Calculated properties

MgCd5Te6 [P3m1] by DFT (PBEsol) => density 5.485 g cm⁻³, average nearest-neighbour interatomic distance 2.806 Å, lattice parameter a 4.583 Å, lattice constant c 22.50 Å, avg. NN distance at the Te site (4 neighbors) 2.809 Å
ordered ZnS0.5Se0.5 [P3m1, no. 156] by r2SCAN meta-GGA => density 4.751 g cm⁻³, average nearest-neighbour interatomic distance 2.372 Å, lattice parameter a 3.902 Å, lattice constant c 12.82 Å, avg. NN distance at the Zn site (4 neighbors) 2.395 Å
fcc Cu, pressure: 9 GPa by DFT (PBEsol) => density 9.825 g cm⁻³, average nearest-neighbour interatomic distance 2.477 Å, smallest separation between any copper atom and another atom 2.477 Å [measured: Cu (fcc, Fm-3m) at ambient pressure: density 8890 kg/m³]
TiSi2O6 [C2] by DFT (PBE) => density 2.400 g cm⁻³, average nearest-neighbour interatomic distance 1.653 Å, lattice parameter a 9.479 Å, lattice parameter b 5.059 Å, lattice constant c 5.775 Å, conventional unit cell angle β 91.16 °
Co3Fe2Ni5 [P4/mmm, no. 123] by DFT (PBE) => density 8.555 g cm⁻³, average nearest-neighbour interatomic distance 2.452 Å, lattice parameter a 2.982 Å, lattice constant c 12.70 Å, avg. NN distance at the Co site (14 neighbors) 2.615 Å
ordered Cd0.25Mg0.75Te [P-4m2, no. 115] by DFT (PBEsol) => density 4.298 g cm⁻³, average nearest-neighbour interatomic distance 2.790 Å, lattice parameter a 4.571 Å, lattice constant c 12.87 Å, avg. NN distance at the Mg site (4 neighbors) 2.789 Å
ordered W0.5Mo0.5O3 [Cmcm, no. 63], ordered Cmcm structure with 100% unlike-atom pairs by DFT (PBE) => density 5.397 g cm⁻³, lattice parameter a 7.577 Å, lattice parameter b 8.103 Å, lattice constant c 7.533 Å
Al3NPAs [P3m1, no. 156] by DFT-LDA => density 3.222 g cm⁻³, average nearest-neighbour interatomic distance 2.146 Å, lattice parameter a 3.630 Å, lattice constant c 9.074 Å, average distance from the Al site to the atoms in its nearest-neighbour shell 2.232 Å
beta-FeSe [P4/nmm, no. 129] by rVV10 (remark: not the ground state; doubtful) => density 5.953 g cm⁻³, average nearest-neighbour interatomic distance 2.323 Å, lattice parameter a 3.692 Å, lattice constant c 5.518 Å, avg. NN distance at the Se site (4 neighbors) 2.323 Å [measured: density 6.7 g/cm³ (300 K), a = 3.762 Å (tetragonal)]
BaCaOS [R3m, no. 160] by DFT (PBE) => density 4.091 g cm⁻³, average nearest-neighbour interatomic distance 2.739 Å, lattice parameter a 3.992 Å, lattice constant c 19.89 Å, avg. NN distance at the Ca site (6 neighbors) 2.751 Å
Co3Cd4 [C2/m, no. 12] by DFT (PBE) => density 8.691 g cm⁻³, average nearest-neighbour interatomic distance 2.565 Å, lattice parameter a 9.889 Å, lattice parameter b 4.240 Å, lattice constant c 6.416 Å, conventional unit cell angle β 117.1 °
In3Sn [Cm] by DFT (PBEsol) => density 6.677 g cm⁻³, average nearest-neighbour interatomic distance 2.857 Å, lattice parameter a 8.422 Å, lattice parameter b 5.524 Å, lattice constant c 4.952 Å, conventional unit cell angle β 90.33 °